DFT-PBEsol gives sulfur-site antimony in AgZn2MnS4 in I-42m (1-in-16 replacement) a density of states N(E) averaged over approximately EF ± 0.4 eV of 0.288 states/eV per atom, a spin polarisation in the vicinity of the Fermi level of 79.46 %, a M_tot per cell of 15 μB and a maximum spin magnetic moment on a single atom of 3.675 μB.
r²SCAN+SOC predicts that platinum-site nickel in CaPtGe in Imm2 (1-in-8 replacement) has a density of states N(E) averaged over approximately EF ± 0.4 eV of 0.387 states/eV per atom.
DFT-r2SCAN predicts that a neutral O interstitial in HfGe in Fm-3m (32-atom cell) has a density of states N(E) averaged over approximately EF ± 0.4 eV of 0.226 states/eV per atom.
DFT-HSE06 predicts that PtCu6 in R-3 has a density of states N(E) averaged over approximately EF ± 0.4 eV of 0.236 states/eV per atom.